First-principles data

| formula | system | functional | result |
|---|---|---|---|
| intermediate in the aqueous cleavage of the Ge-O bond of Ge(OH)3-OSiH3 (a cluster model of SiGe's oxide) by HF2⁻ | 1 further explicit water, etchant at 1 mol/L, associative path; at this point: adduct | ωB97M-V/SMD//B3LYP-D4 | Ge-O Wiberg bond order (bond to the leaving group) 0.69; intrinsic atomic orbital charge on the central Ge 1.76 e; intrinsic atomic orbital charge on the leaving O -0.99 e; Ge-F Wiberg bond order (new bond) 0.46 |
| second transition state in the aqueous cleavage of the Ge-O bond of GeF3-OSi(OH)3 (a cluster model of a silicate of Ge) by water | 3 further explicit waters, in pure water, associative path; at this point: Ge-O forms | ωB97M-V/SMD//B3LYP-D4 | Ge-O Wiberg bond order (bond to the leaving group) 0.71; intrinsic atomic orbital charge on the central Ge 1.89 e; intrinsic atomic orbital charge on the leaving O -0.98 e; Ge-O Wiberg bond order (forming bond) 0.04 |